Cs₃GaF₆ (Fm3̄m, #225)
functional: r²SCAN
electronic permittivity: 2.24
lowest optical vibration at Γ: -50 cm⁻¹
highest vibration at Γ, with the longitudinal shift: 537 cm⁻¹

double perovskite Ba₂YSbO₆ (Fm3̄m, #225)
functional: r²SCAN
electronic permittivity: 3.95
lowest optical vibration at Γ: 26 cm⁻¹
highest vibration at Γ, with the longitudinal shift: 760 cm⁻¹

YCuZnP2 (P3m1)
functional: r²SCAN
electronic permittivity: 15.60
lowest optical vibration at Γ: 86 cm⁻¹
highest vibration at Γ, with the longitudinal shift: 349 cm⁻¹

lithium metagermanate (Cmc2₁, #36)
functional: HSE06
electronic permittivity: 2.76
lowest optical vibration at Γ: 158 cm⁻¹
highest vibration at Γ, with the longitudinal shift: 912 cm⁻¹

sodium hexafluorostannate (P4₂/mnm, #136)
functional: r²SCAN
electronic permittivity: 1.91

sodium hexafluoroantimonate (Fm3̄m, #225)
functional: r²SCAN
electronic permittivity: 1.71
lowest optical vibration at Γ: -31 cm⁻¹
highest vibration at Γ, with the longitudinal shift: 698 cm⁻¹

NaAgCdS₂ (P3m1, #156)
functional: r²SCAN
electronic permittivity: 6.04
lowest optical vibration at Γ: 44 cm⁻¹
highest vibration at Γ, with the longitudinal shift: 266 cm⁻¹

Sr₂SbBr (R3̄m, #166)
functional: r²SCAN
electronic permittivity: 5.72